First-principles data

## Sr2ScZrO6 (P21/c), neutral Zr vacancy, 40-atom cell
PBEsol results
density of electronic states g(E) within roughly 0.4 eV on either side of the Fermi level: 1.006 states/eV per atom

## ZrNbRu₂ (#123)
HSE06 results
density of electronic states g(E) within roughly 0.4 eV on either side of the Fermi level: 0.679 states/eV per atom